First-principles data

compound; symmetry; case; theory; remark; result; observed
orthorhombic TaW; Cmm2; -; DFT-r2SCAN; -; V/N 17 A^3/atom; -
La4Ga4SeS; C2/m; -; DFT-PBEsol; -; θ_D^el 321.8 K; -
VTi3C4; I4/mmm; -; DFT-r2SCAN; -; V/N 10 A^3/atom; -
orthorhombic LaCoAgSi2; F222; -; mBEEF; -; "N(E) within ~0.4 eV of E_F 0.320 states/eV per atom; spin polarization P close to the Fermi level -2.59 %; max. atomic spin moment m_s 1.700 Bohr magnetons"; -
monoclinic Pb2Si3C3; Pm; -; DFT-r2SCAN; -; "density ρ 6.750 g cm⁻³; mean nearest-neighbour (NN) spacing 1.956 Å; a-axis length 4.504 Å; lattice parameter b 3.132 Å; lattice parameter c 9.579 Å; β angle of the conventional unit cell 103.3 °"; -
triclinic Au4SnGe3As4; P1; -; rev-vdW-DF2; doubtful: it includes the strain energy of another functional's geometry; formation energy 0.0 eV/atom; -
Mo2SnPb3; Fmm2; -; PET-OMat-S (machine-learned potential); -; V/N 23 A^3/atom; -
MgAg2GeS4; P-42m; -; DFT-r2SCAN; -; formation energy -0.6 eV/atom; -
monoclinic MgHgTe2; Cm; -; r²SCAN+rVV10; doubtful: it includes the strain energy of another functional's geometry; formation energy -0.6 eV/atom; -
cubic LaNiSb; F-43m; at the lattice parameters of LuNiSb; LDA (VWN); -; calculated direct band gap 0.554 eV; -
Sn4SiGe3; Cm; +0.5% uniaxial strain along [001]; DFT-PBEsol; -; "elastic strain energy 0.148 meV/atom; tension-positive uniaxial stress 0.375 GPa"; -
2H delafossite AgAlO2; -; (11-20) plane strained biaxially by +1.5%, remaining dimensions unchanged; CHGNet 0.3.0 (machine-learned potential); -; "elastic strain energy 4.779 meV/atom; direction-averaged in-plane stress σ_ip (positive for tension) 4.311 GPa"; -
LuRuIrGa2; I-4m2; -; DFT-HSE06; -; compression modulus 139 GPa; -
BaCaIn2AsP; C2/m; -; MACE-MPA-0 (machine-learned potential); -; frequency of the lowest Γ-point optical mode (negative values denote imaginary frequencies) 40.37 cm⁻¹; -
tetragonal Rb2MgCl4; I4/mmm; -; B3LYP; -; calculated band-gap energy 6.5 eV; -
rhombohedral ZrAs; R3m; -; RPA@r²SCAN; doubtful: it includes the strain energy of another functional's geometry; formation energy -1.2 eV/atom; -
tetragonal TiHfCN; P4mm; -; DFT-HSE06; -; N(E) within ~0.2 eV of E_F 0.180 states/eV per atom; -
tetragonal RhPdZnAl; P4mm; 12 GPa; MACE-MPA-0 (machine-learned potential); -; frequency of the lowest Γ-point optical mode (negative values denote imaginary frequencies) 130.9 cm⁻¹; -
trigonal In4N2PSb; P3m1; -3% equibiaxial strain in (0001); DFT-r2SCAN; -; frequency of the lowest Γ-point optical mode (negative values denote imaginary frequencies) 23.10 cm⁻¹; -
monoclinic Y4Si3Ge; Cm; -; revTPSS; -; N(E) within ~0.4 eV of E_F 0.524 states/eV per atom; -
GaAl2BAs4; P3m1; -; DFT-r2SCAN; -; CBM effective mass 0.11 m0; -
tetragonal MgLaSn; P4/nmm; -; DFT-r2SCAN; -; formation energy -0.7 eV/atom; -
perovskite KZnF3; Pm-3m; -; AFQMC; -; compression modulus 73 GPa; bulk modulus 79.97 GPa (cubic perovskite, 295 K, adiabatic, from single-crystal elastic constants, ultrasonic pulse)
orthorhombic CaMg2PdPt; Cmcm; -; DFT-r2SCAN; -; V/N 21 A^3/atom; -